Simulation summary

| compound | space group | case | theory | remark | result |
|---|---|---|---|---|---|
| VWRhPt | Pmmm | +1.5% shear strain between [100] and [001] | HSEsol | - | lowest zone-center optical phonon frequency (negative if imaginary) 118.5 cm-1 |
| CdZnS$_{2}$ | R3m, rhombohedral | +1.5% shear strain between [0001] and [11-20] | r2SCAN | - | calculated minimum direct band gap 1.782 eV |
| CsMgAuSe$_{2}$ | Cmme, orthorhombic | - | TASK | doubtful | orientationally averaged effective hole mass (harmonic average) 0.631 m_0 |
| LaAuS$_{2}$ | R$\bar{3}$m, rhombohedral | - | PBEsol | - | orientationally averaged effective hole mass (harmonic average) 0.646 m_0; elastic modulus C$_{11}$ 63.94 GPa; elastic modulus C$_{12}$ 35.90 GPa; elastic modulus C$_{13}$ 49.74 GPa; elastic modulus C$_{33}$ 126.0 GPa |